Calculated properties

VWRu(1 0 0) surface (P4/nmm, no. 129), 7.6 Å slab
functional: optB88-vdW
workfunction: 3.68 eV

WMo2S4Te2 (Cm, no. 8), nanosheet, 2-layer-thick film
functional: rev-vdW-DF2
hole effective mass (harmonic mean over directions): 2.820 mₑ